Computed values

When the gas-phase reaction VCl3(OEt) → VCl3 + OEt is calculated with ωB97M-V//PBE0-D3(BJ) (remark: not checked against measurements; unsure, as CCSD(T) disagrees), the bond dissociation enthalpy at 298 K is 297.1 kJ/mol, the Gibbs energy of reaction at 298 K and 1 bar is 242 kJ/mol, the Gibbs energy of reaction at 500 K and 1 bar is 203 kJ/mol and the Gibbs energy of reaction at 700 K and 1 bar is 164 kJ/mol.

We ran r2SCAN-D4//PBE0-D3(BJ) on the gas-phase reaction In(OMe) → In + OMe (remark: not checked against measurements; spin-orbit coupling is treated only roughly) and found that its bond dissociation enthalpy at 298 K is 318.1 kJ/mol.

When the gas-phase reaction CuCp(PMe3) → CuCp + PMe3 is calculated with r2SCAN-D4//PBE0-D3(BJ) (remark: this method missed its lab check), the bond dissociation enthalpy at 298 K is 255.0 kJ/mol.

We ran CCSD(T)//PBE0-D3(BJ) on the gas-phase reaction BBr3(NCMe) → BBr3 + MeCN (NCMe: acetonitrile) and found that its bond dissociation enthalpy at 298 K is 41.6 kJ/mol.

When the gas-phase reaction YCl2(OtBu) → YCl2 + OtBu is calculated with CCSD(T)//PBE0-D3(BJ) (remark: not checked against measurements), the bond dissociation enthalpy at 298 K is 509.0 kJ/mol.

We ran r2SCAN-D4//PBE0-D3(BJ) on the gas-phase reaction Si(OMe)3(OEt) → Si(OMe)3 + OEt (remark: not checked against measurements) and found that its bond dissociation enthalpy at 298 K is 481.6 kJ/mol.

We ran r2SCAN-D4//PBE0-D3(BJ) on the gas-phase reaction Rh(CO)4 → Rh(CO)3 + CO (remark: not checked against measurements) and found that its bond dissociation enthalpy at 298 K is 116.7 kJ/mol.

When the gas-phase reaction ScH3 → ScH2 + H is calculated with PBE0-D3(BJ) (remark: not checked against measurements), the bond dissociation enthalpy at 298 K is 279.0 kJ/mol and the reaction entropy at 298 K and 1 bar is 110 J/(mol K).

When the gas-phase reaction SiF4(AsH3) → SiF4 + AsH3 is calculated with ωB97M(2)//PBE0-D3(BJ) (remark: not checked against measurements; a ligand is only loosely held), the bond dissociation enthalpy at 298 K is 1.7 kJ/mol.

When the gas-phase reaction GeMe2 → GeMe + Me is calculated with ωB97M(2)//PBE0-D3(BJ) (remark: a structure keeps a stray imaginary mode), the bond dissociation enthalpy at 298 K is 271.7 kJ/mol.

We ran ωB97M-V//PBE0-D3(BJ) on the gas-phase reaction ZnH2 → ZnH + H and found that its bond dissociation enthalpy at 298 K is 333.4 kJ/mol, its Gibbs energy of reaction at 298 K and 1 bar is 298 kJ/mol, its Gibbs energy of reaction at 500 K and 1 bar is 274 kJ/mol and its Gibbs energy of reaction at 700 K and 1 bar is 249 kJ/mol.

When the gas-phase reaction Co(MeCp)(C2H4)2 → Co(C2H4)2 + MeCp is calculated with ωB97M(2)//PBE0-D3(BJ) (remark: not checked against measurements; far from the other functionals), the bond dissociation enthalpy at 298 K is 409.8 kJ/mol.